1. Ti(CH3NCH2)(N(CH3)2)Cl2 adsorbed on the mixed N/Ti-terminated TiN(100) surface: r2SCAN+rVV10//rev-vdW-DF2 (remark: the same calculation in rev-vdW-DF2 missed its lab check) E_form (ref. Ti(s), CH4(g), NH3(g), HCl(g), H2(g)) -2.74 eV
2. ionization of [Cu(C4H4O6)(H2O)3] in water to its conjugate base [Cu(C4H3O6)(H2O)3]⁻ and H⁺, ligand, in any protonation state: L-tartrate: LC-ωPBE-D3(BJ)/SMD//B3LYP-D4 with no outer waters and a literature proton hydration energy (remark: the same calculation in ωB97M-V/SMD missed its lab check; the method's mean absolute error on like measurements is 4.1 log units) dissociation constant (pKa, 25 °C) 9.6